Computed values

La₈PTe₄S₃ in R3̄m; r²SCAN+rVV10; theoretical band-gap energy: 0.0 eV
Rb₃U₂O₇ in Cmcm; hybrid DFT (HSE06); theoretical band-gap energy: 2.9 eV
KTl2PrI6 in R3; hybrid DFT (HSE06) (remark: 4f levels left out); theoretical band-gap energy: 3.7 eV
LiInThBr₆ in P3̄1c; hybrid DFT (HSE06); theoretical band-gap energy: 3.5 eV
Sr₂GeS₄ in Pnma; hybrid DFT (HSE06); theoretical band-gap energy: 3.3 eV
Ca₂CdO₂Cl₂ in C2/m; DFT (r2SCAN); theoretical band-gap energy: 4.0 eV
CsPtIO6 in P312; DFT (r2SCAN); theoretical band-gap energy: 2.5 eV
SrMnB2O5 in Pbca; hybrid DFT (HSE06); theoretical band-gap energy: 5.2 eV